* Al$_{12}$Mg$_{16}$La (I-43m): DFT-r2SCAN E$_{f}$ -0.07 eV atom⁻¹
* NaClF2 (R-3m): DFT-r2SCAN size of the Cl NMR quadrupolar coupling C$_{Q}$ 154 MHz, highest ν$_{NQR}$(Cl) 77.1 MHz, main component V$_{zz}$ of the EFG tensor at F 20.3 ×10²¹ V/m², EFG asymmetry parameter η at the F site 0.00
* La12Fe5C15 (P-62m): DFT-r2SCAN number of 5d electrons per lanthanum atom in filled states 2.0, normalized first moment of the occupied La 5d projected density of states about E$_{F}$ -2.94 eV, number of 4f electrons per lanthanum atom in filled states 0.2, normalized first moment of the occupied La 4f projected density of states about E$_{F}$ -2.26 eV, number of 3d electrons per iron atom in filled states 6.6, normalized first moment of the occupied Fe 3d projected density of states about E$_{F}$ -2.88 eV
* V$_{4}$SbTe$_{8}$ (F-43m), recoil-free γ-ray resonance absorption by antimony-121: r²SCAN+rVV10 δ$_{IS}$ (Sb, rel. to InSb) -3.02 mm/s, antimony nuclear quadrupole coupling e²Qq 0.00 mm/s
* Lu3TaO7 (Cmcm): DFT-r2SCAN avg. Bader vol. (Lu) 12.0 Å³, avg. Bader vol. (Ta) 8.6 Å³, avg. Bader vol. (O) 13.3 Å³
* triclinic CuWO4 (P-1): DFT-r2SCAN number of 3d electrons per copper atom in filled states 9.2, occupied Cu 3d band center relative to the valence band maximum -2.00 eV, number of 5d electrons per tungsten atom in filled states 3.1, occupied W 5d band center relative to the valence band maximum -4.91 eV, number of 2p electrons per oxygen atom in filled states 4.9, occupied O 2p band center relative to the valence band maximum -3.48 eV
* MgIn5 (C2/m): DFT-r2SCAN absorptive part of the interband relative permittivity at 3 eV 4.0, absorptive part of the interband relative permittivity at 5 eV 0.83
* CuYCaS$_{3}$ (Pnma): DFT-r2SCAN number of 4d electrons per yttrium atom in filled states 1.9, number of 3d electrons per copper atom in filled states 9.7, occupied Cu 3d band center relative to the valence band maximum -1.95 eV, number of 3p electrons per sulfur atom in filled states 5.0, occupied S 3p band center relative to the valence band maximum -3.00 eV
* C$_{36}$H$_{38}$N$_{4}$O$_{2}$ (C2): r²SCAN+rVV10 E$_{f}$ -0.09 eV atom⁻¹
* Ta3Fe (P4/mmm): DFT-r2SCAN modulus of rigidity 73.5 GPa, modulus of elasticity in tension 197 GPa, Poisson ratio 0.34, density 15.3 g cm⁻³, K 203 GPa, A$_{U}$ 0.13
* cubic potassium hexachlorostannate(IV) (Fm-3m): r²SCAN+rVV10 modulus of rigidity 10.3 GPa, modulus of elasticity in tension 26.3 GPa, Poisson ratio 0.28, density 2.82 g cm⁻³, K 19.8 GPa, A$_{U}$ 0.58; vs experiment: density 2.71 g/cm³ (cubic), bulk modulus 14.3 GPa
* AuSi$_{2}$As$_{4}$ (I-42m): DFT-r2SCAN absorptive part of the interband relative permittivity at 3 eV 11, absorptive part of the interband relative permittivity at 5 eV 13
* high-pressure uranium(VI) oxide: r²SCAN shifted to the HSE06 gap n$_{∞}$ 2.27, high-frequency dielectric constant 5.17, real part of the complex refractive index at 589 nm 2.37, Δn (long-wavelength limit) 0.136, birefringence at 589 nm 0.123, Abbe number (ν$_{d}$) 17
* PbP7 (P21/c): DFT-r2SCAN nearest-neighbour spacing d(P–P) 2.19 angstrom, nearest-neighbour bond length d(Pb–P) 2.84 angstrom
* GaZn$_{16}$Y$_{2}$ (R3m): DFT-r2SCAN ε′(633 nm) 2.7, ε$_{2}$ at 633 nm 33
* AlIrRhHf (F-43m): DFT-r2SCAN Rh local moment 0.23 μB, Ir local moment 0.12 μB
* BiLi$_{2}$CsI$_{6}$ (R-3): DFT-HSE06 computed E$_{gap}$ 3.68 eV
* NaSbP$_{2}$O$_{8}$ (C2/m): DFT-r2SCAN main component V$_{zz}$ of the EFG tensor at Na -1.97 ×10²¹ V/m², EFG asymmetry parameter η at the Na site 0.22, size of the Na NMR quadrupolar coupling C$_{Q}$ 4.94 MHz, highest ν$_{NQR}$(Na) 2.49 MHz, main component V$_{zz}$ of the EFG tensor at Sb 3.77 ×10²¹ V/m², EFG asymmetry parameter η at the Sb site 0.07
* ordered Hf$_{0.5}$Ti$_{0.5}$FeIrGa (P-4m2): DFT-r2SCAN bulk modulus 224 GPa
* Ag$_{3}$LaSi$_{2}$ (C2/m): DFT-r2SCAN E$_{f}$ -0.33 eV atom⁻¹
* Au$_{2}$Cs$_{4}$Cl (Fdd2): DFT-r2SCAN atomic volume 53.5 Å³/atom
* Y2Mg3UN6 (C2/m): DFT-r2SCAN energy above the hull (EAH) 77 meV/atom, cohesive energy 5.42 eV atom⁻¹, density 6.19 g cm⁻³, formation energy per atom including spin-orbit coupling -1.472 eV atom⁻¹
* PdK$_{2}$H$_{4}$ (I4/mmm): DFT-r2SCAN main component V$_{zz}$ of the EFG tensor at K -1.04 ×10²¹ V/m², EFG asymmetry parameter η at the K site 0.00, size of the K NMR quadrupolar coupling C$_{Q}$ 1.52 MHz, highest ν$_{NQR}$(K) 0.759 MHz, main component V$_{zz}$ of the EFG tensor at H 0.97 ×10²¹ V/m², EFG asymmetry parameter η at the H site 0.04
* CrZnMg$_{30}$O$_{32}$ (P4/mmm): r²SCAN+U E$_{f}$ -2.95 eV atom⁻¹
* Ra2AcSbO6 (R-3): DFT-r2SCAN main component V$_{zz}$ of the EFG tensor at Ra 3.89 ×10²¹ V/m², EFG asymmetry parameter η at the Ra site 0.00, main component V$_{zz}$ of the EFG tensor at Ac 5.45 ×10²¹ V/m², EFG asymmetry parameter η at the Ac site 0.00, main component V$_{zz}$ of the EFG tensor at Sb 0.046 ×10²¹ V/m², EFG asymmetry parameter η at the Sb site 0.00
* RuMgTlF$_{6}$ (Cm): DFT-r2SCAN conduction-band density-of-states effective mass 20 m0, effective density of states at the conduction band edge at 300 K 2.3e+21 cm^-3, splitting between the lowest CB and the next like-spin CB 0.06 eV, density of states effective mass of holes 21 m0, VB effective density of states at 300 K 2.4e+21 cm^-3, energy separation to the next valence band of the same spin 0.14 eV
* CoFe$_{2}$Si (P4mm): DFT-r2SCAN reflectivity at 450 nm 55 %, reflectivity at 550 nm 56 %, reflectivity at 633 nm 57 %, reflectivity at 650 nm 58 %
* Co$_{2}$CeCsBr$_{8}$ (R-3): r²SCAN+U+rVV10 magnetic moment per atom 0.58 μ_B/atom
* Zn$_{4}$Rh$_{5}$Ni (P4/mmm): DFT-r2SCAN nearest-neighbour bond length d(Ni–Rh) 2.54 angstrom, nearest-neighbour bond length d(Rh–Zn) 2.57 angstrom
* Ag2SbSiTe4 (Fmm2): r²SCAN+rVV10 modulus of rigidity 13.1 GPa, modulus of elasticity in tension 35.3 GPa, Poisson ratio 0.35, density 5.75 g cm⁻³, K 33.5 GPa, A$_{U}$ 1.4
* NdZnPO (R-3m): DFT-r2SCAN electron effective mass 0.83 m0
* Ni5Rh6Ir (Cmmm): DFT-r2SCAN ρλ product along the least favorable axis 8.07 ×10⁻¹⁶ Ω m², spin polarisation of the current -14 %